Within HISS, interstitial O in amorphous In-Ga oxide (In:Ga = 3:1) (at a site where it rests at charge 0 as a peroxide ion, with O bonded to In at 2.16 Å, In at 2.25 Å, In at 2.45 Å, and O bonded to Ga at 2.01 Å, In at 2.10 Å, Fermi level at the conduction band minimum, against ½O2) (remark: a learned potential made the glass; not checked against measurements, and a related check on crystals missed; one site in one model) is found to have a charged-state formation energy (q = 0) of 0.71 eV and a charged-state formation energy (q = -2) of -1.25 eV.
Within DFT-PBEsol, the band of the Al-O stretch of OH bonded to Al (one mode per cell) on (OH + H)/AlN(10-10) at full coverage (one OH atop each surface Al, one H atop each surface N) (in-plane cell area of 0.9 nm²) (remark: not checked against measurements) is found to have an I_IR per cell (E ⊥ surface) of 290 km/mol.
Within HSE06-D3(BJ)//r2SCAN+rVV10, the reaction Ru(C5H5)* + H2 → RuH* + CpH on amorphous SiO2 with 4.1 OH per nm², carrying the product of O-H* + RuCp2 → O-Ru(C5H5)* + CpH (1.45 nm² cell) (remark: not checked against measurements; a lower path may exist; a structure isn't fully relaxed; one patch of a glass that a learned potential made; the precursor's own reaction is doubtful; the slab has a lower form) is found to have an activation energy from the adsorbed state of 1.42 eV and an apparent barrier (transition state vs. separated reactants) of 1.04 eV.
Within DFT-HSE06, interstitial O in amorphous InGaZnO4 (at a site where it rests at charge 0 as a peroxide ion, with O bonded to Ga at 1.86 Å, Ga at 2.25 Å, and O bonded to Zn at 1.92 Å, Fermi level at the conduction band minimum, against ½O2) (remark: a learned potential made the glass; not checked against measurements, and a related check on crystals missed; a single hole may be bound too weakly; one site in one model; includes a lasting rearrangement of the glass) is found to have a charged-state formation energy (q = -1) of -0.17 eV.